Q: What does HSE06 on r2SCAN geometries give for an O atom (bonded to 4 Zn; 3.10 Å from the defect) at an O vacancy holding one H (charge +1; as H on metal; the missing O was bonded to 2 In and 2 Zn; nearest metals Zn at 1.9 Å, In at 2.0 Å, In at 2.2 Å, Zn at 2.4 Å and Zn at 3.0 Å) in amorphous indium gallium zinc oxide with an atomic ratio of In:Ga:Zn = 5:1:6 (remark: such values missed their lab check; a learned potential made the glass)?
A: The ¹⁷O QCC (C_Q) is -1.58 MHz.